Computed values

1. monoclinic Ga₄O₃ (No. 11): SevenNet-l3i5 (machine-learned potential) (remark: doubtful: it includes the strain energy of another functional's geometry) heat of formation -1.03 eV per atom
2. MoO₃, sheet, +0.5% in-plane uniaxial strain perpendicular to the shortest lattice vector: DFT (PBE) electron affinity 6.52 eV
3. rhombohedral Nb₆TaP₇ (No. 166): DFT (PBE) heat of formation -0.62 eV per atom
4. L10 ZnPt (No. 123): MS2 N(E) within ~0.2 eV of EF 0.229 states/eV per atom, average Fermi velocity 10.86 10⁵ m/s